Computed values

According to r2SCAN+rVV10//rev-vdW-DF2, the surface reaction Ru(PF₃)₅_ads → Ru(PF₃)₄_ads + PF₃_ads on Ru(0001) with a H precoverage of 7.5 × 10¹⁴ atoms/cm² (1.59 nm² surface supercell) (remark: the same calculation in rev-vdW-DF2 missed its lab check on clean surfaces' barriers; the barrier may be too high, as the path starts above the reactants' lowest state; no saddle was found on the path; the clean surface's value is doubtful) has an energy of the proposed path's top less that on the clean surface, both relative to the gas of 0.74 eV.
At the r2SCAN+rVV10//rev-vdW-DF2 level, AlH(CH₃)₂(ad) → Al(CH₃)₂(ad) + H(ad) on Al/Ir-terminated IrAl(110) precovered with 3.9 × 10¹⁴ Al atoms/cm² (1.02 nm² surface supercell) (remark: the same calculation in rev-vdW-DF2 missed its lab check on clean surfaces' barriers; the clean surface was searched harder than the layer; no saddle was found on the path; the clean surface's value is doubtful) shows an energy of the proposed path's top less that on the clean surface, both relative to the gas of 1.20 eV.
At the RPBE//rev-vdW-DF2 level, the dissociation of adsorbed TaI₅ into adsorbed TaI₄ and adsorbed I on the Al-terminated (110) surface of Al₃Ta precovered with 5.7 I per nm² (1.4 nm² surface supercell) (remark: the layer rearranges into a higher form than its reference, and a lower one may exist; no saddle was found on the path; it binds differently on the clean surface) shows an energy of the proposed path's top less that on the clean surface, both relative to the gas of 1.96 eV.
At the RPBE//rev-vdW-DF2 level, the reaction Ir(C2H4)2(Cp)* → Ir(C2H4)(Cp)* + C2H4* on Ir(111) precovered with 1.2 (Cp) per nm² (1.61 nm² surface supercell) (remark: no saddle was found on the path; it binds differently on the clean surface; the clean surface's value is doubtful) shows an energy of the proposed path's top less that on the clean surface, both relative to the gas of 0.44 eV.
At the RPBE//rev-vdW-DF2 level, the reaction Pt(CH3)2(CO)2* → Pt(CH3)2(CO)* + CO* on Si-terminated PtSi(011) (axes b < a < c) precovered with 5.7 I per nm² (1.58 nm² surface supercell) (remark: the barrier may be too high, as the path starts above the reactants' lowest state; no saddle was found on the path; it binds differently on the clean surface) shows an energy of the proposed path's top less that on the clean surface, both relative to the gas of 1.02 eV.
According to RPBE//rev-vdW-DF2, the surface reaction MoCl₅_ads → MoCl₄_ads + Cl_ads on Mo(321) with 7.2 × 10¹⁴ cm⁻² of preadsorbed Cl (1.11 nm² surface supercell) (remark: the barrier may be too high, as the path starts above the reactants' lowest state; the layer rearranges into a higher form than its reference, and a lower one may exist; no saddle was found on the path; the clean surface's value is doubtful) has an energy of the proposed path's top less that on the clean surface, both relative to the gas of 5.76 eV.
At the rev-vdW-DF2 level, dissociation of adsorbed RuCl₄ into RuCl₃* and Cl* on the Ru/Si-terminated (110) surface of CsCl-type RuSi at an extra Si precoverage of 14.4 nm⁻² (0.97 nm² surface supercell) (remark: this method missed its lab check on clean surfaces' barriers; no saddle was found on the path; further bonds break past the saddle; it binds differently on the clean surface) shows an energy of the proposed path's top less that on the clean surface, both relative to the gas of 2.92 eV.